## isolated Si⁰–Y⁰ atom pair, zero of energy at infinitely separated atoms, lowest electronic state obtained
scalar-relativistic Hartree-Fock results
remark: not checked against measurements
pair potential V(r) at r = 1.1 Å: 78.81 eV
pair potential V(r) at r = 1.2 Å: 52.40 eV
pair potential V(r) at r = 1.3 Å: 34.70 eV
pair potential V(r) at r = 1.4 Å: 23.12 eV
pair potential V(r) at r = 1.5 Å: 15.53 eV
pair potential V(r) at r = 1.6 Å: 10.48 eV

## protonolysis reaction Zn(CH3)2(g) + HI(g) → Zn(CH3)I(g) + CH4(g)
transition-state theory with Eckart tunneling on ωB97M-V//ωB97X-D3(BJ) results
remark: this method missed its lab check on rates
log₁₀ of the rate coefficient in cm³ molecule⁻¹ s⁻¹ at 100 °C in the high-pressure limit: -17.9
log₁₀ of the rate coefficient in cm³ molecule⁻¹ s⁻¹ at 200 °C in the high-pressure limit: -16.8
log₁₀ of the rate coefficient in cm³ molecule⁻¹ s⁻¹ at 300 °C in the high-pressure limit: -16.0
log₁₀ of the rate coefficient in cm³ molecule⁻¹ s⁻¹ at 400 °C in the high-pressure limit: -15.4